Simulation summary

compound; system; theory; length of each of the 3 shortest Ge–Sb contacts, counting neighbors of Ge and of its unrelaxed position [Å]; longitudinal force constant between Ge and each of the 3 nearest Sb atoms neighboring it or its starting site [eV/Å²]; length of each of the 3 shortest Ge–Al contacts, counting neighbors of Ge and of its unrelaxed position [Å]; longitudinal force constant between Ge and each of the 3 nearest Al atoms neighboring it or its starting site [eV/Å²]; Ge–Sb distance (4th nearest Sb among the neighbors of Ge and of its original site) [Å]; Ge–Sb stretching force constant for the 4th nearest Sb among the neighbors of Ge and of its initial site [eV/Å²]
zincblende AlSb; substitutional Ge on the Al site, charge -1, Ge relaxed off the site, like an interstitial beside a vacancy; r²SCAN; 2.70; 5.0; 3.15; 0.5; 4.11; 0.2